DFT results

formula & space group & system & functional & remark & result \\
\hline
bare Si(111), with adatoms and rest atoms (2×2) & - & surface Si atom (bonded to 4 Si; 1.3 Å below the surface's top heavy atom; one of 9 alike) & r2SCAN on r2SCAN+rVV10 geometries & the real surface's full reconstruction is left out & Bader charge of Si (ground state) -0.15 e; Bader charge of Si (with the core hole, counting its charge) -1.21 e \\
ZrO$_{2}$ (Pca2₁) doped with Ge at 6.25% of the cation sublattice & - & clamped to the polar phase's (111) plane at -2% biaxial strain, in its own lowest orientation, one quasi-random Zr30Ge2O64 cell & DFT (LDA) & not checked against measurements & shortest edge of the pseudocubic cell 4.963 Å; middle edge of the pseudocubic cell 4.978 Å; longest edge of the pseudocubic cell 5.192 Å \\
the reaction AlH3* + CuI* → AlH3I* + Cu* on Cu(111) & - & - & harmonic transition-state theory on r2SCAN+rVV10//rev-vdW-DF2 & the same calculation in rev-vdW-DF2 missed its lab check on barriers; a bond is so stretched that an adsorbate may be little more than its pieces; close to its periodic image, so may depend on the cell's size; the barrier may be too low, as DFT didn't follow the whole path; no saddle was found on the path & log10 of the backward rate constant in s⁻¹ (300 °C, per site at unit coverages) 12.1 \\
gas-phase ion-pair formation e⁻ + Co(allyl)(CO)2 → Co(CO)2⁺ + allyl⁻ + e⁻ & - & - & ωB97M-V//ωB97X-D3(BJ) & not checked against measurements; far from the other functionals & thermochemical threshold energy at 0 K 8.55 eV \\
one chlorine atom incorporated on the cobalt sublattice of CoSi$_{2}$ at 1.9 Å below the Co/Si-terminated (110) face & - & - & rev-vdW-DF2 & metastable, as the impurity lies over 1 eV lower away from the site & height of Cl above the clean surface's top atoms -1.52 Å; displacement of Cl from the lattice site 0.40 Å; distance from Cl to the nearest Si 2.63 Å; Bader charge of Cl -0.75 e; largest displacement of a host atom 0.83 Å \\
gaseous PH2(NCO)⁻ & - & doublet, in loosely held pieces, anion of: (isocyanato)phosphine & ωB97X-D3(BJ) & - & zero-point energy 0.742 eV; lowest harmonic wavenumber 52 cm-1; highest harmonic wavenumber 2444 cm-1 \\
titanium-doped wurtzite Al$_{0.67}$Sc$_{0.33}$N (6.25% of the cation sites) with 2.08% compensating cation vacancies & - & stress-free, one quasi-random Al28Sc16Ti3N48 cell & r2SCAN+rVV10 & this method missed its lab check & optical permittivity perpendicular to c 5.29; optical permittivity along c 5.60 \\
W & #229 & freestanding 0.73 nm thick membrane with (111) surface orientation, made, 8 atomic layers, 300 K, current along [1-21] & DFT-r2SCAN & not checked against measurements; magnetic here, unlike the bulk, perhaps spuriously; functionals differ widely on its moments & ballistic conductance per width (Fermi level shifted by -0.2 eV) 5.01 G₀/nm; ballistic conductance per width (Fermi level shifted by -0.1 eV) 5.44 G₀/nm; ballistic conductance per width (Fermi level shifted by +0.1 eV) 5.73 G₀/nm; ballistic conductance per width (Fermi level shifted by +0.2 eV) 6.42 G₀/nm \\
InGaZnO$_{4}$ (indium gallium zinc oxide) & #10 & N substituting for O next to F substituting for O (N$_{\mathrm{O}}$–F$_{\mathrm{O}}$), Ga and Zn ordered in rows, charge +1, spin 1/2, on the O site with 2 Ga and 2 Zn at a mean 2.03 Å and the O site with 3 In and 1 Zn at a mean 2.12 Å, about Cs symmetry & DFT-HSE06 & - & net spin on all the F atoms 0.01 electrons; net spin on all the Ga atoms -0.01 electrons; net spin on all the In atoms 0.00 electrons; net spin on all the N atoms 0.86 electrons; net spin on all the O atoms 0.13 electrons; net spin on all the Zn atoms 0.02 electrons \\
amorphous Al$_{2}$O$_{3}$ sandwiched between TiN(001) electrodes & - & model's 25 Ti atoms bonded to five N and one O in the electrode in a stack & PBEsol on r2SCAN geometries & atoms' shifts narrowly missed their lab check; one small model of the interface; the stack has a lower, rebuilt form & mean initial-state Ti 2p binding-energy shift (relative to the mean line inside the electrode) 0.06 eV; lowest initial-state Ti 2p binding-energy shift (relative to the mean line inside the electrode) -0.07 eV; highest initial-state Ti 2p binding-energy shift (relative to the mean line inside the electrode) 0.25 eV \\
SiH3(NiPr2) adsorbed on β-Si3N4(0001) with 6.0 OH and 6.0 NH per nm² & - & coverage 0.67 per nm², intact & r2SCAN+rVV10 & not checked against measurements; the surface is metastable, as it has a lower form & adsorption energy (negative if bound) -0.77 eV \\
gaseous InF(OH)2 & - & name: fluorodihydroxoindium & ωB97M-V//ωB97X-D3(BJ) & - & O 2p share of the orbital emptied by vertical ionization 98 %; root-mean-square radius of the orbital emptied by vertical ionization 1.9 Å \\